We ran r2SCAN+rVV10 on SC16 gallium arsenide (201) (Pa-3) and found that its γ_surf is 0.86 J/m2. Experiment gives GaAs (zinc-blende, F-43m) a surface energy of 0.86 J/m² ((110) face).

When a neutral vacant O site (Va_O) in Tl2BaO2 (R-3m) (O-rich limit) is calculated with r2SCAN+rVV10, the E_f is 4.19 eV.

We ran r2SCANh on Sr23Sn4VO32 (Cmmm) and found that its enthalpy of formation is -2.75 eV atom⁻¹.

When the (21-30) surface of BaBAsO5 (P3121) is calculated with DFT-r2SCAN, the γ_surf is 0.63 J/m2.

When Ti7VO8(SO4)8 (P1) is calculated with HSEsol, the theoretical electronic band gap is 2.98 eV.

We ran r2SCAN+U, scaled to measurement on SrMg2N2 (P-3m1) and found that its Mn²⁺ luminescence energy from r2SCAN+U is 2.02 eV.

When monoclinic copper germanium sulfide is calculated with HSE06+D3, the total magnetic moment per atom is 0.00 Bohr magnetons per atom.

When In3PS3 (Pmn21) is calculated with r2SCAN+rVV10, the theoretical electronic band gap is 1.16 eV.